DFT results

C6H9N3S2 in P21, +2.4% (001) biaxial strain, out-of-plane dimension fixed / rVV10 (remark: doubtful: the cell isn't fully relaxed) / electron effective mass m* 1.99 m_0
C16H6S6 in C2/c, at a pressure of 2 GPa / r²SCAN+D4 / electron effective mass m* 2.33 m_0
C4H9Cl2F3O3PTeSb in P21/c / MS-PBEl / electron effective mass m* 1.33 m_0
cesium gold arsenide (Cs2AuAs) in Cmcm, lattice fixed to that of Cs2AuSb / r²SCAN+D3(BJ) / electron effective mass m* 0.30 m_0
lithium calcium silver chloride (LiCa2AgCl6) in R3, at a pressure of 1 GPa / vdW-DF / electron effective mass m* 0.57 m_0
CO2 (carbon dioxide) in Pbcn / r²SCAN+D3(BJ) / electron effective mass m* 0.71 m_0
Ag2CdGeSTe3 in Cm, Cm site ordering, fraction of unlike pairs = 50% / r2SCAN / electron effective mass m* 0.08 m_0
potassium gallium arsenide (K2Ga2As3) in P21/c, [100] axis strained uniaxially by +1.5% / r2SCAN / electron effective mass m* 0.19 m_0
SeO2 (selenious anhydride) in P212121, at a pressure of 1 GPa / HSE06+D3 (remark: doubtful) / electron effective mass m* 0.86 m_0
C2H8ClN5O in P-1, -4.5% uniaxial strain along [001], other dimensions held / r²SCAN+D4 (remark: doubtful) / electron effective mass m* 4.75 m_0
C4H10N4Se2 in P21/c / rVV10 / electron effective mass m* 0.99 m_0
magnesium aluminum tin oxide (MgAl2SnO6) in P-3m1 / MS2 / electron effective mass m* 0.42 m_0
BeCd5S4Te2 in P3m1 / HSE06 / electron effective mass m* 0.16 m_0
C2N4O4Se3 in C2/c, lattice fixed to that of C2N4O4S3 / rVV10 (remark: doubtful) / electron effective mass m* 1.74 m_0
Ca3BeN2O in P4/mmm / HSE06 / electron effective mass m* 0.37 m_0
ICl3 (iodine(III) chloride) in P-1 / TASK (remark: doubtful) / electron effective mass m* 1.01 m_0
C4H6AuF6N2P in Pa-3 / r²SCAN+D3(BJ) (remark: doubtful) / electron effective mass m* 1.90 m_0
Pb4SSe2Te in C2/m / r2SCAN (remark: doubtful) / electron effective mass m* 0.16 m_0
S4Se6Sn4Ti in P3m1 / r²SCAN+D3(BJ) (remark: doubtful) / electron effective mass m* 0.40 m_0
Cl3IO8Rb4 in Imm2, +2% [010] uniaxial strain, lateral dimensions fixed / r2SCAN / electron effective mass m* 0.90 m_0
eitelite C2MgNa2O6 / PBEsol / electron effective mass m* 1.17 m_0
cesium rubidium bismuth oxide (CsRb2BiO4) in I-42m / optB88-vdW / electron effective mass m* 0.65 m_0
tin zirconium lead oxide (Sn2ZrPbO6) in P4mm, at a pressure of 2.5 GPa / r2SCAN / electron effective mass m* 0.35 m_0
IrPSb in P21/c / HSE06 / electron effective mass m* 1.21 m_0
O6P4S in P21/c, at a pressure of 3 GPa / HSE06+D3(BJ) / electron effective mass m* 1.11 m_0
CsNa2VSe4 in I-42m / r2SCAN / electron effective mass m* 1.09 m_0
Al2B3Ga2P7 in R3m / r2SCAN / electron effective mass m* 0.42 m_0
Br2GeI in C2/m / r²SCAN+D3(BJ) / electron effective mass m* 1.20 m_0
BrH2La in R-3m, lattice fixed to that of LaH2I / HSE06+D3(BJ) / electron effective mass m* 2.02 m_0
lithium silver indium selenide (LiAgIn2Se4) in I-4 / HSE06 / electron effective mass m* 0.17 m_0
C7H5NO5 in P-1, +1.6% (100) biaxial strain, out-of-plane dimension fixed / r²SCAN+D3(BJ) (remark: doubtful) / electron effective mass m* 3.76 m_0
CsGe2H6K in Pm / LDA / electron effective mass m* 0.90 m_0